Simulation summary

- arsenic-doped 2H-MoSe2 (P63/mmc) at a doping concentration of 2.0×10²¹ cm⁻³ (6.25% of Se sites), bulk layered crystal, periodic array of neutral dopants, at the undoped r2SCAN+rVV10 lattice: r2SCAN on r2SCAN+rVV10 geometries (remark: the same calculation in HSE06 missed its lab check) relative spin-orbit correction to the hole conductivity mass (host bands held rigid, equal hole density) 5 %
- H-passivated Si(100)-2×1 with each dimer atom bonded to one H, BCl3 adsorbed, 1.18 nm² cell, gas at 10 Pa: transition-state theory on rev-vdW-DF2//r2SCAN+rVV10 (remark: not checked against measurements) base-10 logarithm of the equilibrium fractional coverage of the intact adsorbate at 250 °C, without reactions -9.6
- aqueous conversion of [B(O2)(OH)3]²⁻ (tetrahedral, singlet, ligand bound by 1 O) to [BO2(HO2)]²⁻ (trigonal planar, singlet, ligand bound by 1 O, protonated at O), balanced by liquid water; ligand, in any protonation state: peroxide: ωB97M-V/SMD//B3LYP-D4 with no outer waters (remark: not checked against measurements) standard Gibbs energy change at 25 °C 8.2 kJ/mol
- sinoite (disilicon dinitride oxide), point defect As_i: G0W0@r2SCAN + r2SCAN relaxation energies (remark: a lower state may be missing; an unsure finite-size correction; the host's gap may be too narrow; not converged with the cell's size; not checked against measurements) ε(3+/2+) − E_v 0.87 eV, ε(2+/1+) − E_v 2.25 eV, ε(1−/3−) − E_v 5.57 eV